Simulation summary

r²SCAN, for the best-conducting or the mean polarisation gives BiK [Pmma] (remark: above a zero of ε1 at 0.66 eV that is too damped to count) a lowest plasmon energy for the electric field along the most conductive direction or averaged over directions of 3.66 eV.